DFT results

Calculations on La2Cu2Au3 in C2/m with r2SCAN yield a mean distance between the copper site and the 10 closest atoms of 2.933 Å.